DFT results

We ran DFT (PBEsol) on a (10$\bar{1}$0)-oriented surface of cadmoselite (CdSe) (7.4 Å thick) and found that its surface energy is 0.29 J/m².

When the In$_{2}$AlPAs$_{2}$ (010) surface (Cm) (8.4 Å thick) is calculated with DFT (LDA) (remark: doubtful: it includes the strain energy of another functional's geometry), the surface energy is 0.74 J/m².

When the hcp Ni (0001) surface (22.1 Å thick) is calculated with EAM (force field), the surface energy is 1.75 J/m². In the lab, Ni (Fm-3m) shows a mean surface energy of 2.28 J/m² (solid-vapor surface).

When the orthorhombic BaI$_{2}$ (010) surface (5.4 Å thick) is calculated with optB88-vdW (remark: doubtful: it includes the strain energy of another functional's geometry), the surface energy is 0.18 J/m².

We ran DFT (PBE) on the Ca$_{3}$BN$_{3}$ (110) surface (P4/mmm) (10.1 Å thick) and found that its surface energy is 0.58 J/m².

When the CoNiSi$_{2}$ (100) surface (P2$_{1}$) (8.8 Å thick) is calculated with MACE-MPA-0 (machine-learned potential), the surface energy is 1.99 J/m².

We ran PET-OMat-S (machine-learned potential) on the ScCu$_{2}$PS$_{2}$ (100) surface (I4/mmm) (3.7 Å thick) and found that its surface energy is 0.58 J/m².

When the Cs$_{3}$HF$_{2}$ (001) surface (Immm) (12.8 Å thick) is calculated with SevenNet-l3i5 (machine-learned potential), the surface energy is 0.22 J/m².

We ran DFT (PBE) on the Ta$_{3}$Cu (111) surface (Pm$\bar{3}$m) (7.0 Å thick) (remark: doubtful: it includes the strain energy of another functional's geometry) and found that its surface energy is 2.27 J/m².

We ran DFT (PBEsol) on the GaSb (110) surface (10.8 Å thick) and found that its surface energy is 0.57 J/m².

When the (001) surface of MoAlB MAB phase (Cmcm) (7.7 Å film) is calculated with PET-OMat-S (machine-learned potential), the surface energy is 2.68 J/m².

We ran PET-MAD-S 1.6 (machine-learned potential) on the (11-20) surface of CdHgTe2 (P3m1) (6.9 Å film) and found that its surface energy is 0.23 J/m².

We ran PET-MAD-S 1.6 (machine-learned potential) on the (11-20) surface of Ga2AlSbAs2 (P3m1) (4.1 Å film) and found that its surface energy is 0.54 J/m².

When the VRuSi (110) surface (F$\bar{4}$3m) (6.0 Å thick) is calculated with DFT (PBEsol), the surface energy is 2.17 J/m².

We ran DFT (PBE) on the (100) surface of γ-TiCu (P4/nmm) (9.4 Å film) and found that its surface energy is 2.02 J/m².

We ran EAM (force field) on the TiTaW$_{2}$ (010) surface (Cmm2) (6.8 Å thick) and found that its surface energy is 2.08 J/m².

When the ordered NaCl$_{0.6}$Br$_{0.4}$ (100) surface (C2/m) (4.5 Å thick) is calculated with MACE-MPA-0+D3(BJ) (machine-learned potential), the surface energy is 0.34 J/m².

When the (11-20) surface of Ga2NP (R3m) (7.0 Å film) is calculated with DFT (PBEsol), the surface energy is 0.57 J/m².

We ran DFT (r2SCAN) on the ordered In$_{0.5}$Ga$_{0.5}$Sb (100) surface (Pmn2$_{1}$) (8.9 Å thick) and found that its surface energy is 0.47 J/m².

When the CoAgAl$_{2}$ (110) surface (P4/mmm) (6.1 Å thick) is calculated with DFT (PBEsol), the surface energy is 1.66 J/m².

We ran DFT (LDA) on the B20 NiSi (001) surface (P2$_{1}$3) (8.9 Å thick) (remark: doubtful: it includes the strain energy of another functional's geometry) and found that its surface energy is 1.36 J/m².

When the CsI$_{3}$ (001) surface (Pnma) (10.5 Å thick) is calculated with MACE-MPA-0 (machine-learned potential), the surface energy is 0.07 J/m².

When the CoPdNi (11$\bar{2}$0) surface (P3m1) (5.3 Å thick) is calculated with EAM (force field), the surface energy is 1.88 J/m².

When the PdNiGe$_{2}$ (100) surface (Pmn2$_{1}$) (7.0 Å thick) is calculated with DFT (PBEsol), the surface energy is 1.48 J/m².

We ran DFT (PBE) on the Hf$_{2}$CN (110) surface (P4/mmm) (6.8 Å thick) (remark: doubtful: it includes the strain energy of another functional's geometry) and found that its surface energy is 1.59 J/m².

We ran DFT (PBEsol) on the YTaO$_{4}$ (001) surface (P2$_{1}$) (5.3 Å thick) and found that its surface energy is 1.83 J/m².

When the D0a MoNi$_{3}$ (100) surface (8.3 Å thick) is calculated with PW91 (remark: doubtful: it includes the strain energy of another functional's geometry), the surface energy is 2.17 J/m².

When the CuSi$_{2}$N$_{3}$ (110) surface (Cmc2$_{1}$) (4.7 Å thick) is calculated with PET-MAD-S 1.6 (machine-learned potential), the surface energy is 1.67 J/m².

When the AlInGaPSb$_{2}$ (110) surface (C222$_{1}$) (17.2 Å thick) is calculated with DFT (PBEsol), the surface energy is 0.62 J/m².

We ran MACE-MPA-0 (machine-learned potential) on the orthorhombic CoTe$_{2}$ (001) surface (Pnnm) (7.8 Å thick) and found that its surface energy is 0.59 J/m².

When the (11-20) surface of InGaAlAs3 (P3m1) (4.2 Å film) is calculated with rVV10 (remark: doubtful: it includes the strain energy of another functional's geometry), the surface energy is 0.57 J/m².

We ran MEAM (force field) on the dhcp Co (0001) surface (13.9 Å thick) and found that its surface energy is 2.10 J/m². In the lab, Co (Fm-3m) shows a mean surface energy of 2.282 J/m² (high temperature, near melting point).